crystal & space group & system & functional & softest optical mode frequency at q = 0 (negative if unstable) [1/cm] \\
\hline
TlBiS2 & R-3m & -3.6% uniaxial strain along [11-20], other dimensions held & DFT (PBEsol) & 43.23 \\